Simulation summary

According to HISS, a Si dangling bond (backed by three Si, a centre of the Pb family) with added CH3 near the interface of model 3 of the SiO2/Si(001) interface (z = 0.9 Å into Si, with z = 0 at interface 1) (remark: one site in one model; shallow levels aren't counted; a lower structure may be missing; its depth differs with its charge) has a most stable charge state over the full Si bandgap of 0.00 e.

According to ωB97M-V//ωB97X-D3(BJ), the gas-phase insertion MoHCp(CO)3 + SiF2 → Mo(SiHF2)Cp(CO)3 (remark: this method missed its lab check on activation energies; part of the path wasn't followed, so the barrier may be higher) has an enthalpy of the singlet transition state relative to the separated reactants at 298 K of 102.4 kJ/mol.

According to r2SCAN ΔSCF on r2SCAN+rVV10 geometries, a Si atom (bonded to 4 O) of intact adsorbed Si(OEt)4 on adsorbate-free Al(111) (adsorption density 0.91 nm⁻²) (remark: its lab check passed, but had no case like this; the hole is probably overscreened in this small cell) has an EB(Si 2p3/2) (EF = 0, calibrated to one experimental line) of 103.80 eV.

At the rev-vdW-DF2 level, the conversion of adsorbed HI and O into adsorbed OH and I on Si-terminated HfSi(210) (axes b < c < a) (remark: this method missed its lab check) shows a transition-state energy relative to the separately adsorbed reactants of 0.30 eV.

At the LDA on r2SCAN+rVV10 geometries level, a wurtzite-type Zn0.67Mg0.33O(0001) capacitor with Si-terminated NiSi2(111) electrodes at zero bias (8-cation-plane film, zigzag-chain ordered alloy, fluorite NiSi2 electrodes strained in-plane to match the film, sharp interfaces, single domain) (remark: the same calculation in r2SCAN+rVV10 missed its lab check; carriers spilled into the film in r2SCAN+rVV10, so barriers and fields reflect a pinned band edge, not the interface; includes any change in the interface's bonding) shows an n-type Schottky barrier for P away from the electrode relative to P toward it of 0.02 eV.

According to PBEsol on rescaled r2SCAN geometries, an isolated [100] nanowire with a diameter of 0.47 nm, made of tetragonal intermetallic Os2Al3 (I4/mmm) (modeled as a periodic Al2Os2 cell of 4 atoms) (remark: the relaxation wasn't fully converged) has a maximum magnetic moment per atomic site of 0.58 μB, a minimum atomic magnetic moment m_min (negative when opposite to the largest moment) of -0.02 μB and a net magnetic moment per 4-atom cell (sum of atomic moments) of 1.12 μB.

According to HSE06, C on Si's site near the interface of nitrided SiO2 on the polar faces of 4H-SiC (0.7 Å into the 4H-SiC from interface 1, the Si face, (0001), of 4H-SiC against nitrided SiO2) (remark: one site in one model; one charge is only metastable; this method missed its lab check) has a position of the +2/+1 charge transition level relative to the valence-band maximum of 4H-SiC of -0.45 eV.

At the HSE06 on r2SCAN geometries level, an O atom (of a hydroxyl; neighbours Ga at 1.91 Å (which has 4 O), Ga at 2.03 Å (5 O); H at 1.005 Å; 1.0 Å from the defect) at interstitial H (charge -1; as a hydroxyl; nearest metals Ga at 2.5 Å, Ga at 2.5 Å, Ga at 2.6 Å, Ga at 2.6 Å and Ga at 2.9 Å) in a-In-Ga-O (cation ratio In:Ga = 1:5) (remark: such values missed their lab check; a learned potential made the glass; metals trap two of the electrons, and in HSE06 such forms are almost never as stable as charge +1; includes a lasting rearrangement of the glass) shows a ¹⁷O QCC (C_Q) of 5.82 MHz and an EFG asymmetry parameter η of 0.30.

According to HSE06-D3(BJ)//r2SCAN+rVV10, the etch step *GaF + *N + HF(g) + HF(g) → *GaF-F + *N-H + HF(g) (HF splitting its H-F bond over GaF and N, with a second HF as the proton's relay) on GaN(10-10) surface with one terminal Ga-F bond per top-layer Ga and one terminal N-H bond per top-layer N (0.99 nm² supercell) has a calculated electronic band gap of the thin slab prior to the step, with surface states included of 3.85 eV, a slab HOMO energy vs. vacuum before the reaction step of -8.71 eV, a position of the slab's lowest empty level prior to reaction, with the vacuum level set to zero of -4.86 eV, a calculated electronic gap of the thin product slab (surface states included, no gas-phase products present) of 3.87 eV, a highest occupied eigenvalue of the reacted slab, referenced to the vacuum level, with no gas-phase products present of -8.88 eV and a vacuum-referenced energy of the slab's lowest unoccupied state after reaction and desorption of any volatile product of -5.01 eV.

At the DD-r2SCAN level, Ta(i) in sapphire (aluminum oxide) (spin state with total moment 1 μB for defect charge 0 and 2 μB for defect charge -1, metastable form of the defect at charge 0) (remark: one charge is never the lowest (negative U); the spin is unsure) shows a configuration coordinate displacement ΔQ for the 0/-1 transition of 6.22 amu^½ Å and a maximum displacement of any atom between the q = 0 and q = -1 geometries of 0.84 angstrom.

At the HSE06 level, Zr(La) in hexagonal lanthana (P-3m1) (charge 0, spin 1/2, about Cs symmetry, nucleus: La with 7 O at 2.34 to 2.77 Å, 6.4 Å from the atom with the most spin, mean of 2 alike) (remark: hardly checked against measurements for such a metal; this charge is never the stable one; the isotropic part lacks core polarization) shows a smallest-magnitude principal value of the HFC tensor A(¹³⁹La) of 11.7 MHz, a principal ¹³⁹La hyperfine coupling of second-largest magnitude of 12.3 MHz and a largest-magnitude principal value of the HFC tensor A(¹³⁹La) of 12.4 MHz.

According to r2SCAN with HSE06 band edges, Mn(Al) in tetragonal ordered In0.5Al0.5P (P-4m2) (remark: such peaks were too low in GaN; this method missed its lab check on levels) has an emission peak energy for radiative electron capture in charge state 0 of 1.39 eV.

According to PBEsol on r2SCAN geometries, the recoil ejection of SiH from the surface of Si0.5Ge0.5(100) (2×1), H-capped on every dimer atom, with 1.6 nm⁻² of extra O added (collective outward-normal kick to SiH, 2 Si-Ge and 1 Si-O surface bonds, Si 1.36 Å below the highest atom, 1.22 nm² cell, 0 K) (remark: not checked against measurements) has a ΔE for removal of neutral SiH to infinity (all atoms frozen) of 7.97 eV.

At the HSE06 on r2SCAN+rVV10 geometries level, planar-constrained hexagonal h-AlN with 16.7% of the cations replaced by In and 16.7% by La (fully relaxed Al32In8La8N48 supercell, one special quasi-random structure) (remark: this method missed its lab check) shows a calculated Eg (counting any defect levels) of 2.45 eV.

According to rev-vdW-DF2, substitutional Ir on one Si site 4.5 Å below the Si-terminated IrSi(011) surface (cell edges b₀ < a₀ < c₀) (remark: a whole plane shifted sideways, so it may depend on the slab's size) has a height of Ir relative to the top atomic plane of the clean surface of -4.44 angstrom, an Ir displacement from the ideal lattice site of 0.55 angstrom, a d(Ir–nearest Ir) of 2.50 angstrom, a shortest Ir–Si distance of 2.71 angstrom, a Bader charge on Ir of -0.09 e and a Δr_max (host atoms) of 0.69 angstrom.

At the PBEsol on HSE06 geometries level, the Mo(In)-Al(In) associate in cubic indium(III) oxide (charge +2, spin 1/2, on the In site with 6 O at a mean 2.18 Å and the In site with 6 O at a mean 2.19 Å, about C1 symmetry, nucleus: O with 1 Mo at 1.94 Å and 3 In at 2.28 to 2.38 Å, 1.94 Å from the atom with the most spin) shows a ¹⁷O Fermi contact term of -5.66 MHz, a ¹⁷O dipolar hyperfine coupling T (A∥ = a_iso + 2T) of -6.27 MHz, a ¹⁷O NQCC of 1.90 MHz and a Voronoi spin population of the atom of 0.045 electrons.

At the HSE06 level, the Zn(Al)-Li(Al) associate in wurtzite aluminum nitride (most stable geometry for each charge state) (remark: the spin is unsure; its two charges lie on unlike sites or axes; not checked against measurements) shows a (0/−1) defect level above the top of the valence band of 0.91 eV, a pressure coefficient of the (0/-1) charge transition level with respect to the valence band edge of 0 meV/GPa and a ∂(E_CBM − ε(0/-1))/∂P of 44 meV/GPa.

At the ωB97M-V//ωB97X-D3(BJ) level, the gas-phase dissociative electron attachment e⁻ + NbCl4(OtBu) → NbCl3(OtBu) + Cl⁻ (remark: not checked against measurements) shows a thermochemical threshold Eth(0 K) of -0.52 eV.

According to binary-encounter-Bethe (BEB) theory on G0W0 levels//ωB97X-D3(BJ), gaseous GaH2Cl (name: chlorodihydridogallium) (remark: not checked against measurements) has a total electron ionization cross section at 100 eV of 7.03 Å², a total electron ionization cross section at 200 eV of 5.65 Å², a total electron ionization cross section at 500 eV of 3.49 Å² and a total electron ionization cross section at 1000 eV of 2.20 Å².

At the PBE0-D3(BJ)//ωB97X-D3(BJ) level, the product complex of the gas-phase abstraction Ni(tmeda)Cl2 + Cl → Ni(CH3N(CH3)CH2CHN(CH3)CH3)Cl2 + HCl (doublet; tmeda: tetramethylethylenediamine) (remark: not checked against measurements; spin-contaminated) shows an enthalpy relative to the separated reactants at 298 K of -115.4 kJ/mol.

At the rev-vdW-DF2 level, SiMe3Cl adsorbed on bare Ru(10-10) (coverage 1.09 per nm², reacted: split into SiC2H6 (on Ru), CH3 (on Ru) and Cl (on Ru), 1 Si-C and 1 Si-Cl bonds opened) (remark: the same calculation in r2SCAN+rVV10 missed its lab check; other products may be lower) shows an E_ads for reactive adsorption from the gas phase (negative if exothermic) of -2.68 eV.

According to r2SCAN-D4//ωB97X-D3(BJ), the gas-phase ligand exchange Rh(Me-amd)(CO)2 + SiH3N(CH3)2 → Rh(N(CH3)2)(CO)2 + SiH3N(C(CH3)(NCH3))(CH3) (Me-amd: N,N'-dimethylacetamidinate) (remark: not checked against measurements) has an enthalpy of reaction at 298 K of 100.3 kJ/mol.

At the r2SCAN+rVV10 level, a-Hf0.5Zr0.5O2/a-SiO2 interface with a nearby oxygen vacancy (5.4 Å into the amorphous SiO2 from interface 1, total charge 0, reaction: Si-Si + H2 → Si-H + H-Si) (remark: one path at one site in one model; not checked against measurements) shows an activation barrier in the forward direction of 3.27 eV.

According to r2SCAN+rVV10 on rescaled r2SCAN geometries, N migration by the interstitial mechanism in Ti5Si3 (P63/mcm) (remark: not checked against measurements) has an activation energy for migration along [001] neglecting zero-point energy of 3.23 eV and a ZPE-corrected migration barrier in the [001] direction (ZPE from r2SCAN) of 3.22 eV.